Calculated properties

r²SCAN predicts that Lu₂ZrO₃F₄ in C2, No. 5 (gap: HSE06, wavelength: 589, thickness: 500) has a computed Kane parameter Ep for the transition across the lowest direct bandgap of 0.12 eV. r²SCAN predicts that copper thiophosphate in Pmn2₁, No. 31 (gap: HSE06, wavelength: 589, thickness: 500) has a computed Kane parameter Ep for the transition across the lowest direct bandgap of 0.94 eV. r²SCAN+U gives the potassium chromium fluoride KCr₂F₆ in P1̄, No. 2 (gap: HSE06, wavelength: 589, thickness: 500) a computed Kane parameter Ep for the transition across the lowest direct bandgap of 0.03 eV. PBE predicts that the potassium praseodymium sulfide K₃PrS₃ in R3c, No. 161 (gap: HSE06, wavelength: 589, thickness: 500) (remark: 4f levels left out) has a computed Kane parameter Ep for the transition across the lowest direct bandgap of 1.18 eV. r²SCAN+U gives ferrosoferric oxide in I4₁/amd, No. 141 (gap: HSE06, wavelength: 589, thickness: 500) a computed Kane parameter Ep for the transition across the lowest direct bandgap of 0.05 eV. r²SCAN gives YBiO₂I₂ in P4mm, No. 99 (gap: HSE06, wavelength: 775, thickness: 500) a computed Kane parameter Ep for the transition across the lowest direct bandgap of 5.12 eV. r²SCAN predicts that LiLuGe₂O₆ in P3̄1c, No. 163 (gap: HSE06, wavelength: 589, thickness: 500) has a computed Kane parameter Ep for the transition across the lowest direct bandgap of 0.00 eV. r²SCAN+U predicts that the zirconium vanadium fluoride ZrVF₆ in Fm3̄m, No. 225 (gap: HSE06, wavelength: 589, thickness: 500) has a computed Kane parameter Ep for the transition across the lowest direct bandgap of 0.00 eV.